DFT results

| crystal | case | theory | remark | result |
|---|---|---|---|---|
| Mo(CO)₂⁺ formation via neutral loss of CO from Mo(CO)₃⁺ in the gas phase | - | ωB97M-V//ωB97X-D3(BJ) | not checked against measurements; unsure, as CCSD(T) disagrees | energy change on dissociation at 0 K 1.27 eV |
| AlAs | hydrogen interstitial migration, path: the lowest for long-range travel, charge -1 | GGA-PBEsol | not checked against measurements | migration barrier 1.19 eV; ΔV$_{m}$ (> 0 if the migration barrier rises under compression) 2.0 Å^3; rate of change of the diffusion barrier with equibiaxial tensile strain in the (001) plane, lowest value over orientations -103 meV/%; rate of change of the diffusion barrier with equibiaxial tensile strain in the (001) plane, highest value over orientations 38 meV/%; minimum strain derivative of the migration barrier over orientations, uniaxial stress along [110] (tensile strain positive) -118 meV/%; max. dE_m/dε over orientations (uniaxial stress ∥ [110], tensile ε > 0) 19 meV/% |